Simulation summary

BeMgZnTe3 (P3m1) by DFT (PBEsol) → elastic Debye temperature 225.4 K
otavite (cadmium carbonate) by hybrid DFT (HSE06) → computed smallest direct gap 5.606 eV